First-principles data

When hexagonal Be3SrO4 in P-62c is calculated with r2SCAN, the m_h (∥ ab) is 3.2 m₀ and the c-axis hole effective mass is 1.1 m₀.
We ran r²SCAN+rVV10 on orthorhombic MgCuRbS2 in Cmme and found that its hole effective mass along a is 0.63 m₀ and its c-axis hole effective mass is 1.9 m₀.
We ran r²SCAN+rVV10 on monoclinic C12H12FeN10O2 in P21/c and found that its hole effective mass at 2° from the a axis is 39 m₀.
We ran r2SCAN on monoclinic Y2Si2O7 in P21/m and found that its b-axis hole mass m_h,b is 2.5 m₀, its hole effective mass at 8° from the c axis is 3.3 m₀ and its m* of holes at 8° from the normal to (100) is 5.1 m₀.
When monoclinic ZrRb3S3 in C2/m is calculated with r²SCAN+rVV10, the m* of holes at 2° from the normal to (100) is 0.95 m₀, the hole effective mass at 2° from the c axis is 2.0 m₀ and the b-axis hole mass m_h,b is 41 m₀.
When orthorhombic AuZnRbS2 in Cmme is calculated with r²SCAN+rVV10, the hole effective mass along a is 0.17 m₀, the c-axis hole effective mass is 2.6 m₀ and the b-axis hole mass m_h,b is 4.3 m₀.
We ran r²SCAN+U on orthorhombic ZrFeF6 in Immm and found that its c-axis hole effective mass is 18 m₀, its hole effective mass along a is 38 m₀ and its b-axis hole mass m_h,b is 40 m₀.
We ran r2SCAN on matlockite-type BaHCl and found that its m_h (∥ ab) is 9.2 m₀ and its c-axis hole effective mass is 0.71 m₀.
When triclinic CrLa6Ge2Se14 in P1 is calculated with r²SCAN+rVV10, the effective hole mass 7° away from the [1−1−1] direction is 4.4 m₀, the effective hole mass 15° away from the [110] direction is 7.9 m₀ and the effective hole mass 16° away from the [101] direction is 13 m₀.
When triclinic BiMnB2O6 in P-1 is calculated with r²SCAN+U, the m* of holes at 19° from the normal to (100) is 0.82 m₀, the hole mass m_h at 10° off the b-axis is 2.5 m₀ and the effective hole mass 8° away from the [10−1] direction is 4.0 m₀.
We ran r²SCAN+U+rVV10 on monoclinic WRbOBr4 in C2/m and found that its hole effective mass along a is 1.5 m₀, its b-axis hole mass m_h,b is 12 m₀ and its hole effective mass perpendicular to the ab plane is 16 m₀.
We ran r2SCAN on monoclinic OsBi3O7 in P21 and found that its b-axis hole mass m_h,b is 0.37 m₀, its hole effective mass along a is 0.60 m₀ and its hole effective mass perpendicular to the ab plane is 42 m₀.
When orthorhombic RhCs2O3 in Cmcm is calculated with r²SCAN+rVV10, the c-axis hole effective mass is 13 m₀ and the b-axis hole mass m_h,b is 48 m₀.
When monoclinic DyLaRb2S4 in P2/m is calculated with r²SCAN+rVV10, the hole effective mass at 4° from the a axis is 0.72 m₀, the b-axis hole mass m_h,b is 0.97 m₀ and the m_h* (4° from c*) is 4.2 m₀.
We ran r²SCAN+rVV10 on monoclinic C18H12N2NiO4 in C2/m and found that its b-axis hole mass m_h,b is 29 m₀ and its hole effective mass at 8° from the c axis is 39 m₀.
When triclinic C22H32N6O6 in P-1 is calculated with r²SCAN+rVV10, the hole effective mass at 15° from the a axis is 7.4 m₀ and the hole mass m_h at 22° off the b-axis is 14 m₀.
When monoclinic Tb2SmK3O6 in C2/m is calculated with r2SCAN, the hole effective mass along a is 1.7 m₀, the b-axis hole mass m_h,b is 1.8 m₀ and the hole effective mass perpendicular to the ab plane is 7.4 m₀.
When monoclinic K4P2O6·4H2O in Cc is calculated with r2SCAN, the b-axis hole mass m_h,b is 4.5 m₀ and the hole effective mass along a is 8.5 m₀.
We ran r²SCAN+U on orthorhombic MnBiO4 in Cmcm and found that its b-axis hole mass m_h,b is 0.42 m₀, its hole effective mass along a is 0.47 m₀ and its c-axis hole effective mass is 27 m₀.
When KRuH2Cl8 in P-1 is calculated with r²SCAN+rVV10, the effective hole mass 18° away from the [101] direction is 3.9 m₀, the effective hole mass 17° away from the [10−1] direction is 8.7 m₀ and the effective hole mass at 11 degrees from the direction perpendicular to the a–c plane is 29 m₀.
When monoclinic HfMnO4 in P2/c is calculated with r²SCAN+U, the hole effective mass at 7° from the c axis is 1.7 m₀, the b-axis hole mass m_h,b is 7.8 m₀ and the m* of holes at 7° from the normal to (100) is 11 m₀.
We ran r²SCAN+rVV10 on triclinic C12H11F3N6 in P-1 and found that its hole effective mass at 5° from the a axis is 32 m₀.
We ran r2SCAN on trigonal HgAcIO6 in P312 and found that its m_h (∥ ab) is 5.1 m₀ and its c-axis hole effective mass is 8.0 m₀.
When monoclinic Rb6IBr2Cl3 in C2/m is calculated with r²SCAN+rVV10, the b-axis hole mass m_h,b is 0.87 m₀ and the c-axis hole effective mass is 50 m₀.
We ran r2SCAN on AcGaIrO6 in P312 and found that its m_h (∥ ab) is 4.0 m₀ and its c-axis hole effective mass is 8.0 m₀.
We ran r²SCAN+U on Li2V(CO3)(PO4) in P21 and found that its b-axis hole mass m_h,b is 4.5 m₀ and its m_h* (16° from c*) is 14 m₀.
We ran r2SCAN on MoO3 in P-1 and found that its hole mass m_h at 3° off the b-axis is 1.4 m₀ and its m* of holes at 3° from the normal to (100) is 3.3 m₀.
When triclinic BaCu2P2O8 in P-1 is calculated with r2SCAN, the hole effective mass at 10° from the c axis is 15 m₀ and the effective hole mass 19° away from the [110] direction is 36 m₀.
When tetragonal Ga3Cs in I-4m2 is calculated with r2SCAN, the m_h (∥ ab) is 0.17 m₀ and the c-axis hole effective mass is 0.80 m₀.
We ran r2SCAN on trigonal MgBa3Ge2O8 in P-3 and found that its m_h (∥ ab) is 15 m₀ and its c-axis hole effective mass is 2.8 m₀.
When hexagonal TeO3 in P6322 is calculated with r2SCAN, the m_h (∥ ab) is 3.9 m₀ and the c-axis hole effective mass is 3.8 m₀.
When triclinic C16H12O2S in P-1 is calculated with r²SCAN+rVV10, the hole effective mass along a is 3.1 m₀.